Computed values

Sc6Ru7Al16 in Fm-3m, No. 225 / r²SCAN / mean linear thermal expansion (1000 K) 10.1 ppm/K / mean linear thermal expansion (1300 K) 10.2 ppm/K